Measurements on the (111) surface of Mo (Im-3m) find a work function of 4.36 eV (bcc, single crystal, (111) face). At the revPBE level, a (111)-oriented surface of molybdenum (6.4 Å thick) shows a work function of 3.28 eV.
According to DFT-PBEsol, a (001)-oriented surface of B19 TiPt (9.6 Å thick) has a calculated bandgap energy of 0.00 eV.
At the DFT-PBE level, Nb4SiCN2 (space group I4/mmm) shows a calculated bandgap energy of 0.00 eV.
At the DFT (r2SCAN) level, a (110)-oriented surface of SrCaTe2 (space group P4/mmm) (9.7 Å thick) shows a valence band maximum below the vacuum level of 4.75 eV.
At the revPBE+D3(BJ) level, Si3C2Ge (space group I-4m2) shows a DOS within ~0.2 eV of E_F of 0.188 states/eV per atom.
According to DFT (r2SCAN), a (11-20)-oriented surface of TaMoC2 (space group P-6m2) (7.4 Å thick) has a mean nearest-neighbour distance of 2.110 angstrom, a slab thickness between the outermost nuclei of 5.802 angstrom and a minimum interatomic distance of 1.998 angstrom.
According to DFT-PBEsol, a (100)-oriented surface of iridium(IV) oxide (space group P4_2/mnm) (9.0 Å thick) has a surface energy of 2.26 J/m^2.
At the DFT-PBE level, RhPtAl2 (space group P4/mmm) shows a volume of 14.1 Å^3/atom.
At the DFT (LDA) level, Ge substituting for P in GaP (space group P3m1) (1 in 18) (remark: doubtful: it includes the strain energy of another functional's geometry) shows a substitution energy E_sub of 1.53 eV.
At the DFT-PBE level, a (11-20)-oriented surface of CoCu (space group P-6m2) (6.2 Å thick) shows a work function of 4.50 eV.
At the optB88-vdW level, the neutral Fe vacancy in FePI (space group Pmn2_1) (supercell size: 24 atoms) (remark: doubtful: the moment doesn't fit the electron count, so bands are partly filled on this k-mesh) shows a M_tot per cell of 1.727 μB and a highest spin moment of any atom of 0.304 μB.
At the PBE+D3(BJ) level, a freestanding sheet of Ga2SeS (space group C2/m) (2 monolayers) shows a calculated bandgap energy of 1.76 eV.
According to DFT-PBE, a neutral B vacancy (site 1 of 3) in MoB2 (space group P63/mmc) (48-atom cell) has an average nearest-neighbor outward relaxation at the defect site of 0.062 angstrom and a maximum host-atom displacement Δr_max of 0.073 angstrom.
At the DFT-PBEsol level, the (010) surface of orthorhombic MgGeN2 (space group Pna21) (13.3 Å film) shows a surface energy of 1.80 J/m^2.
According to HSEsol, In4Ga3As7 (space group Cm) has a calculated widest DOS gap near the Fermi level E_F of 0.369 eV and a calculated energy gap between occupied and unoccupied states of 0.369 eV.
At the DFT-PBEsol level, MgCdZn6O8 (space group Imm2) shows a volume of 12.9 Å^3/atom.